First-principles data

Nb3VNi2 (space group Fmm2)
functional: r2SCAN, at 300 K with vibrations
mean atomic volume at T = 300 K (r²SCAN, lattice vibrations included): 15.08 Å³/atom

Bi8SiF6 (space group C2/c), gap: HSE06, wavelength: 193, thickness: 500
functional: r2SCAN with independent particles and HSE06's gap, at long wavelengths
zero-frequency IPA refractive index n(0): 3.62
long-wavelength birefringence in the independent-particle approximation: 0.160

HoScPd (001) (space group Pnma)
functional: r²SCAN
workfunction: 2.81 eV

enargite-type Cu3PS4, gap: HSE06, wavelength: 193, period: 100, width: 30, height: 150
functional: an index that was given by hand
remark: with an index that was given by hand
ER of the wire-grid polarizer (WGP) at 193 nm: 49.6 dB
optical transmission through the wire-grid polarizer (WGP) at 193 nm: 27 %
thin-film refractive index (n) at λ = 193 nm: 2.25
film extinction coefficient at 193 nm: 1.18

BaZn(CO3)2 (space group R-3c)
functional: HSE06
HSE06 differential Raman cross section per unit volume of the most intense peak above 50 cm⁻¹: 42.8 10⁻⁹ per cm and steradian
HSE06 differential Raman cross section per unit volume summed over all non-LO lines above 50 cm⁻¹: 157.7 10⁻⁹ per cm and steradian
strongest-peak-to-total Raman area ratio A_peak/A_total (HSE06): 27 %
highest Γ-point phonon frequency without LO–TO splitting (HSE06): 1471 cm^-1

Cu3TaTe3Se (space group R3m)
functional: r2SCAN+rVV10
net magnetic moment μ: 0.00 μ_B/atom

TiNbN2 (space group P4/mmm)
functional: r²SCAN
ΔHf: -1.52 eV per atom

Si2Te3 (space group C2/c)
functional: HSE06
atomic volume: 37.5 Å³/atom

PaOs3B (space group Pm-3m)
functional: r²SCAN
atomic volume: 14.9 Å³/atom

NiTiTe2 (space group P-3m1)
functional: r²SCAN
shear elastic modulus: 45 GPa
E-modulus: 107 GPa

CaYbSe2 (space group R-3m), temperature: 300
functional: HSE06
component of the lattice thermal conductivity tensor along c at 300 K (DFT-HSE06, BTE): 3.63 W m⁻¹ K⁻¹

La5Ge3N (10-12) (space group P6_3/mcm)
functional: r²SCAN
surface energy γ: 0.86 J/m²

ordered TiGe1.5Si0.5 (space group Pmma)
functional: r²SCAN
net magnetic moment μ: 0.00 μ_B/atom

GaAl2As3 (space group P6_3mc)
functional: r2SCAN+rVV10
compression modulus: 77 GPa

ZnNiGe2O6 (space group R3)
functional: r2SCAN+U
atomic volume: 9.8 Å³/atom

Zn4BeO5 (space group P2_1)
functional: r²SCAN
compression modulus: 162 GPa